Within GGA-PBEsol, aragonite-type LaBO3 (at 6 GPa) is found to have a longest B–X distance (X = first-shell neighbor) of 1.373 Å and a dilatation ΔV/V of -4.988 %. Mg3FeB8 (Cmmm) was studied in GGA-PBE, where its longest B–X distance (X = first-shell neighbor) equals 1.798 Å. Within GGA-PBEsol, Fe2NiPtB4 (Pm) (-1% biaxial strain in the (001) plane) is found to have a longest B–X distance (X = first-shell neighbor) of 2.299 Å and a strain perpendicular to the (001) plane of 1.644 %. Within GGA-PBE, Mn2AlB2 MAB phase (Cmmm) (+2.4% uniaxial strain along [100]) is found to have a longest B–X distance (X = first-shell neighbor) of 1.759 Å and a mean ε_trans of -0.672 %. FeNiB2 (Pmn2_1) (+2% biaxial strain in the (001) plane) was studied in LDA, where its longest B–X distance (X = first-shell neighbor) equals 2.202 Å and its strain perpendicular to the (001) plane equals -1.558 %. Fe3NiB4 (Pmn21) (+2.25% biaxial strain in the (100) plane) was studied in GGA-PBEsol, where its longest B–X distance (X = first-shell neighbor) equals 1.786 Å and its strain perpendicular to the (100) plane equals -2.144 %. ScBP2 (Amm2) (at 4 GPa) was studied in GGA-PBEsol, where its longest B–X distance (X = first-shell neighbor) equals 1.971 Å and its dilatation ΔV/V equals -4.830 %. Within GGA-PBEsol, ordered Mo0.5W0.5B4 (C2/m) (-1.2% uniaxial strain along [001]) is found to have a longest B–X distance (X = first-shell neighbor) of 1.939 Å and a mean ε_trans of 0.234 %.